First-principles data

amorphous indium gallium oxide with an atomic In:Ga ratio of 2:1, In atom (bonded to 7 O at 2.12 to 2.52 Å), defect-free, quenched sample 4 / r²SCAN with semicore states (remark: such values missed their lab check, which had only other elements; a learned potential made the glass) / QCC C_Q for In-115 306 MHz
amorphous indium zinc oxide with an atomic In:Zn ratio of 2:1, In atom (neighbours O at 2.07, 2.19, 2.22, 2.27 and 2.35 Å; H at 1.83 Å; nearest metal In at 3.12 Å; 1.83 Å from the defect) at interstitial H (charge -1; as H on metal; nearest metals In at 1.8 Å, In at 2.1 Å, In at 2.4 Å, Zn at 3.0 Å and Zn at 3.1 Å) / HSE06 on r²SCAN geometries (remark: such values missed their lab check, which had only other elements; a learned potential made the glass; usually not the lowest form at this charge) / QCC C_Q for In-115 -307 MHz / asymmetry parameter η of the electric field gradient tensor 0.26
amorphous indium zinc oxide with an atomic In:Zn ratio of 5:1, In atom (bonded to 5 O; 3.02 Å from the defect) at interstitial H (charge +1; as a hydroxyl; nearest metals Zn at 2.5 Å, Zn at 2.5 Å, In at 2.7 Å, In at 2.7 Å and In at 2.8 Å) / HSE06 on r²SCAN geometries (remark: such values missed their lab check, which had only other elements; a learned potential made the glass) / QCC C_Q for In-115 -257 MHz
amorphous In-Ga-Zn-O (In:Ga:Zn = 10:1:1), In atom (with a share of the trapped electrons; neighbours O at 2.15, 2.17 and 2.22 Å; nearest metal In at 2.98 Å; 1.74 Å from the defect) at an O vacancy holding one H (charge -1; as H on metal; the missing O was bonded to 4 In; nearest metals In at 1.7 Å, In at 1.9 Å, In at 2.6 Å, In at 2.6 Å and In at 4.0 Å) / r2SCAN meta-GGA (remark: such values missed their lab check, which had only other elements; a learned potential made the glass; it may ionize in a larger cell; metals trap two of the electrons, and in HSE06 such forms are almost never as stable as charge +1) / QCC C_Q for In-115 -279 MHz / asymmetry parameter η of the electric field gradient tensor 0.65